We ran PW91 on intermetallic CoCu (P-6m2) and found that its near-Fermi-level density of states (DOS, window half-width ≈ 0.2 eV) is 1.064 states/eV per atom, its mean Fermi velocity ⟨v_F⟩ is 2.987 10⁵ m/s, its spin polarisation in the vicinity of the Fermi level is -66.96 % and its max. atomic spin moment m_s is 1.511 μ_B.

When NbMo (I41/amd) is calculated with DFT (PBE), the near-Fermi-level density of states (DOS, window half-width ≈ 0.2 eV) is 0.594 states/eV per atom.